Computed values

HSE06 predicts that MnFCl [F-43m] (remark: not the ground state) has a magnetization M of 1.67 Bohr magnetons per atom.

PBE+U predicts that NaLi₂VO₄ [Pmn2₁, No. 31] has a magnetization M of 0.00 Bohr magnetons per atom.

PBEsol predicts that Fe3Pd [P-6m2] (remark: doubtful) has a magnetization M of 0.73 Bohr magnetons per atom.

RPBE gives Cr₄GeS₈ [F4̄3m, No. 216] (lattice parameters set to V₄GeS₈ values) a magnetization M of 0.85 Bohr magnetons per atom.

PBEsol gives IrCo3 [Cmmm] a magnetization M of 1.19 Bohr magnetons per atom.

rSCAN predicts that PdCoGaAl [P4mm, No. 99] (at p = 8 GPa) has a magnetization M of 0.21 Bohr magnetons per atom.

PW91 predicts that FeCoB₂ [I4̄m2, No. 119] has a magnetization M of 0.38 Bohr magnetons per atom.

PBE+U predicts that Zn2V3CoO8 [Cmc21] has a magnetization M of 0.14 Bohr magnetons per atom.

RPBE predicts that Fe₂CuNi₅ [Pmmm, No. 47] (biaxial ε∥ = +1%, (001) plane) has a magnetization M of 1.13 Bohr magnetons per atom.

r2SCAN gives KCoF₃ [P4/mmm, No. 123] (at p = 6 GPa) a magnetization M of 0.00 Bohr magnetons per atom.

LDA gives C15 HfCo₂ [Fd3̄m, No. 227] a magnetization M of 0.00 Bohr magnetons per atom.

In the lab, CoPt (tetragonal, P4/mmm) shows a saturation moment per atom of 1.18 μB. WC+SOC gives CoPt [Pm-3m] a magnetization M of 1.11 Bohr magnetons per atom.

HSE06 predicts that Nd₂CoO₄ [Fmmm, No. 69] (remark: not the ground state) has a magnetization M of 0.00 Bohr magnetons per atom.

AM05 predicts that AgCrS₂ [C2/m, No. 12] (biaxial ε∥ = -1.2%, (001) plane) has a magnetization M of 0.00 Bohr magnetons per atom.

HSE06 predicts that Fe₂SbTe [P6̄m2, No. 187] (+0.8% uniaxial strain parallel to [0001]) has a magnetization M of 1.12 Bohr magnetons per atom.

PBEsol gives a freestanding sheet of AlCrP₂S₆ a magnetization M of 0.12 Bohr magnetons per atom.